Computed values

formula & system & functional & remark & energy of OH addition to the stoichiometric interface with respect to O$_2$ and H$_2$ at 0 K, uncorrected [eV per OH added] \\
\hline
shorted metal-ferroelectric-metal structure of Pca2_1 Hf$_{0.5}$Zr$_{0.5}$O$_2$(001) with O-terminated RuO$_2$(100) as top and bottom electrodes & 8 cation planes thick, ordered alloy, rutile RuO2 strained to fit the film, abrupt single-domain model, polarization counted from cubic fluorite, with 1/2 O added and 1/2 H added for each outermost cation at its top interface, polarized away from the top interface & RPBE on r2SCAN+rVV10 geometries & not checked against measurements; an energy is sensitive to spin; the film became distorted at an interface; the reference film became distorted at an interface; includes any change in the interface's reconstruction & -0.13 \\